formula; symmetry; system; experiment; theory; result
K2Ni3O4; Fddd, orthorhombic; -; -; r2SCAN+rVV10; net magnetic moment μ 0.00 Bohr magnetons per atom
Ba2NI; R-3m, rhombohedral; -; -; PBE; atomic volume 32.3 A^3/atom
Ti5P3; P63/mcm, hexagonal; -; density 4.69 g/cm³ (crystal or theoretical maximum density); PBE; "ρ 4.75 g/cm^3; decomposition energy ΔEd (compound minus competing phases) 25 meV per atom; cohesive energy (E_coh) 5.75 eV/atom; total density of states (TDOS) at EF 1.19 per eV per atom"
Ti3FeCo2; P4/mmm, tetragonal; -; -; r2SCAN; "ρ 6.60 g/cm^3; decomposition energy ΔEd (compound minus competing phases) 2 meV per atom; cohesive energy (E_coh) 5.05 eV/atom; total density of states (TDOS) at EF 0.48 per eV per atom"
U5N4Te3; P4/mmm; -; -; PBE; "max. atomic moment 3.00 μB; magnetization 0.57 T; unsigned degree of spin polarisation at EF 98 %; ferromagnetic stabilization energy relative to the lowest competing magnetic order 17 meV per magnetic atom"
TbSF; P4/nmm, tetragonal; -; -; PBE; formation energy -3.01 eV/atom
CsCo2O4; I-4; -; -; r2SCAN+U; atomic volume 19.3 A^3/atom
P2TeO4F6; Fdd2, orthorhombic; -; -; DD-r2SCANH with spin-orbit coupling; computed energy gap 9.18 eV
MgTi2B2N2; R-3m, rhombohedral; -; -; PBE; "shear modulus 171 GPa; E-modulus 406 GPa"
KNaY2Te4; R-3m; -; -; r2SCAN+rVV10; net magnetic moment μ 0.00 Bohr magnetons per atom
L21 Fe2VGa; -; no spin; -; r2SCAN; "shear modulus 149 GPa; E-modulus 372 GPa"
Ni3Al3Si4; Im-3m, cubic; -; -; PBE; "ρ 4.48 g/cm^3; cohesive energy (E_coh) 4.65 eV/atom; total density of states (TDOS) at EF 0.22 per eV per atom"
KCdAs; P63/mmc, hexagonal; element: K; -; r2SCAN, harmonic; "softest optical mode frequency at the Γ point (r2SCAN, negative for an unstable mode) 42 cm-1; frequency of the top phonon branch at Γ at the r2SCAN level, ignoring LO-TO splitting 195 cm-1; ω_min at cell-doubling q-points (r2SCAN, negative if imaginary) 28 cm-1; frequency of the most unstable phonon mode from r2SCAN (negative, or 0 if all modes are stable) 0 cm-1; ω_max (r2SCAN) 214 cm-1; average phonon frequency (r2SCAN) 111 cm-1"
NaMn2CuAs2; Pmmn, orthorhombic; -; -; r2SCAN; "max. atomic moment 3.96 μB; magnetization 0.00 T; ferromagnetic stabilization energy relative to the lowest competing magnetic order -423 meV per magnetic atom"
Sr2CrOsO6; P4/mcc, tetragonal; -; -; r2SCAN+U; "ρ 7.15 g/cm^3; decomposition energy ΔEd (compound minus competing phases) 29 meV per atom"
CoAuSe2Br4; Fdd2, orthorhombic; -; -; r2SCAN+rVV10; atomic volume 25.7 A^3/atom